Simulation summary

GeSi5 (I-4m2, No. 119) by PET-OMat-S (machine-learned potential) => κ_l,avg (300 K) 60.18 W/(m K), κ_L (⊥ c, 300 K) 67.83 W/(m K), orientation-averaged phonon thermal conductivity at 300 K for isotopically pure material 66.61 W/(m K)
cubic AlSb by PBEsol => κ_l,avg (300 K) 41.20 W/(m K), orientation-averaged phonon thermal conductivity at 300 K for isotopically pure material 42.10 W/(m K); vs lab value: thermal conductivity = 0.59 W/(cm K) (298 K)